First-principles data

| crystal | system | theory | remark | quadrupole coupling C_Q of ⁷¹Ga [MHz] | field-gradient asymmetry η |
|---|---|---|---|---|---|
| non-crystalline InGaZnO₄ | Ga atom (bonded to 4 O at 1.81 to 1.87 Å) (the higher in coupling of 2 such), defect-free, melt-quenched sample 4 | r²SCAN | such values missed their lab check; a learned potential made the glass | 17.2 | 0.66 |